Calculated properties

Formula  Space group  Theory  Remark  Result
barium strontium calcium sulfide BaSrCaS₃  C2/m, #12  r²SCAN+D4  -  harmonic mean of the directional hole effective masses 0.580 m₀; maximum zone-centre vibrational frequency of the computational cell 289.0 cm^-1; alloy formation enthalpy from the P3̄m1 parent compounds Ba₂CaS₃ and Sr₂CaS₃ 15.15 meV per atom
RbLi2PBr6  R-3  optB88-vdW  -  harmonic mean of the directional hole effective masses 2.433 m₀; G_VRH 8.96 GPa; E_VRH 23.06 GPa; elastic stiffness c11 39.87 GPa; elastic stiffness c12 13.46 GPa
Cs2KNaOAt2  Immm  r²SCAN  doubtful  harmonic mean of the directional hole effective masses 3.093 m₀
Ga₂AlNP₂  Imm2, #44  N12  -  harmonic mean of the directional hole effective masses 0.278 m₀; G_VRH 62.00 GPa; E_VRH 156.8 GPa; ν (Hill average) 0.265; H_V (empirical estimate) 9.363 GPa
Mg₂Cd₂Zn₂Te₅Se  C2, #5  HSE  -  harmonic mean of the directional hole effective masses 0.329 m₀; G_VRH 16.97 GPa; E_VRH 44.95 GPa; maximum zone-centre vibrational frequency of the computational cell 280.4 cm^-1; alloy formation enthalpy from the Imm2 parent compounds MgCdZnSe₃ and MgCdZnTe₃ 3.932 meV per atom; ν (Hill average) 0.324
InB₄P₄Sb  I4̄, #82  GGA-PBEsol  -  harmonic mean of the directional hole effective masses 0.451 m₀; G_VRH 96.94 GPa; E_VRH 231.7 GPa; elastic stiffness c11 236.0 GPa; elastic stiffness c12 59.01 GPa
potassium aluminum tin oxide KAlSnO₄  I4̄, #82  DFT-LDA  doubtful: it relaxed to a cell whose proportions differ from the given one's by over 8%  harmonic mean of the directional hole effective masses 3.958 m₀
WMo₂S₅Se  P3m1, #156  PBEsol+SOC  -  harmonic mean of the directional hole effective masses 0.883 m₀
magnesium cadmium zinc telluride MgCd₂ZnTe₄  R3m, #160  mBJ  -  harmonic mean of the directional hole effective masses 0.364 m₀
cesium indium sulfide CsInS₂  I4/mcm, #140  AM05  -  harmonic mean of the directional hole effective masses 0.786 m₀
scandium aluminum tantalum oxide ScAlTa₂O₈  Imm2, #44  r²SCAN  -  harmonic mean of the directional hole effective masses 2.011 m₀
potassium rubidium gallium telluride KRbGa₂Te₄  I422, #97  GGA-PBEsol  -  harmonic mean of the directional hole effective masses 0.595 m₀; G_VRH 11.87 GPa; E_VRH 29.74 GPa; maximum zone-centre vibrational frequency of the computational cell 222.3 cm^-1; alloy formation enthalpy from the I4/mcm parent compounds RbGaTe₂ and KGaTe₂ 2.222 meV per atom; ν (Hill average) 0.252
hafnium zirconium titanium sulfide Hf₂ZrTiS₈  Pm, #6  rVV10  -  harmonic mean of the directional hole effective masses 0.709 m₀; maximum zone-centre vibrational frequency of the computational cell 332.6 cm^-1
CuNO₃ (copper(I) nitrate)  R3̄c, #167  mTASK  -  harmonic mean of the directional hole effective masses 3.309 m₀
InGeSbS  P3m1, #156  PBEsol+D3(BJ)  -  harmonic mean of the directional hole effective masses 0.224 m₀
NaCP  Cc  r²SCAN  doubtful  harmonic mean of the directional hole effective masses 3.078 m₀